Within WC, Hf substituting for Ba in tetragonal BaO2 in I4/mmm (1 in 16) (remark: doubtful: the cells may differ in a second way, such as a distortion that only some of them made, so their differences needn't come from the stated change) is found to have a total magnetic moment per cell of 2 μ_B and a largest local magnetic moment (spin contribution) of 0.600 μ_B. Within DFT (PBEsol), the (110) face of FePtTi2 in P4/mmm (film thickness 6.0 Å) is found to have a work function of 4.47 eV. A freestanding sheet of AlClO in Pca21 (layer number N = 1) was studied in rVV10, where its ionization potential equals 8.17 eV. Hg at the Ga position in GaMg2N4P in Pmn21 (on 1 of 4 sublattice sites) was studied in DFT-LDA (remark: doubtful: the moment doesn't fit the electron count, so bands are partly filled on this k-mesh), where its total magnetic moment per cell equals 0.867 μ_B and its largest local magnetic moment (spin contribution) equals 0.177 μ_B. A neutral H interstitial in Mg2Ag3In in Cmmm (36-atom cell, from the pure elements) was studied in r2SCAN-L (remark: doubtful: it includes the strain energy of another functional's geometry), where its energy of formation equals 0.60 eV. A (111)-oriented film of Rh3Ti (roughly 13 Å in thickness, outermost Rh sites occupied by Ir) was studied in DFT-LDA, where its electronic density of states near the Fermi level (within about 0.2 eV) equals 1.012 states/eV per atom. Within N12, the (110) surface of MnPd4 in I4/m (8.6 Å film) (remark: not the ground state) is found to have a work function of 4.55 eV. O at the Se position in 2H-NbSe2 (on 1 of 16 sublattice sites) was studied in rVV10, where its electronic density of states near the Fermi level (within about 0.4 eV) equals 0.718 states/eV per atom. La substituting for Ti (site 2 of 2) in D024 TiPt3 in P63/mmc (1 in 8) was studied in HSE06 hybrid DFT, where its substitution energy E_sub equals 0.97 eV. A neutral Mn-on-Hf antisite in HfTiMn4 in F-43m (24-atom cell) was studied in r2SCAN meta-GGA (remark: doubtful: two programs disagree under PBEsol), where its electronic density of states near the Fermi level (within about 0.4 eV) equals 0.810 states/eV per atom, its total magnetic moment per cell equals 20.97 μ_B and its largest local magnetic moment (spin contribution) equals 3.515 μ_B. Al2MgSe2Te2 in C2 was studied in r2SCAN meta-GGA, where its E_f equals -0.93 eV/atom. The (110) face of CoCuTi2 in P4mm (film thickness 4.3 Å) was studied in r2SCAN meta-GGA, where its net spin moment equals 0.01 μB per atom.